{"compound": "α-Al2O3", "system": "(Hf_Al + Zn_Al) complex, charge +1, spin 1/2, about C1 symmetry, nucleus: Al with 6 O at 1.83 to 1.99 Å, 1.95 Å from the atom with the most spin", "method": "PBEsol on HSE06 geometries", "remark": "HSE06, which gave the structure, may spread the hole too far; the isotropic part lacks core polarization", "isotropic component of the aluminum-27 hyperfine interaction [MHz]": -7.75, "²⁷Al dipolar hyperfine coupling b (A_∥ = a_iso + 2b) [MHz]": 0.48}
{"compound": "wurtzite AlN", "space_group": "P63mc", "system": "Si on Al's site next to Zn on Al's site, charge +1, spin 1/2, about C1 symmetry, nucleus: Al with 4 N at 1.87 to 1.91 Å, 1.91 Å from the atom with the most spin", "method": "r2SCAN on HSE06 geometries", "remark": "the isotropic part lacks core polarization", "isotropic component of the aluminum-27 hyperfine interaction [MHz]": -20.8, "²⁷Al dipolar hyperfine coupling b (A_∥ = a_iso + 2b) [MHz]": 0.59}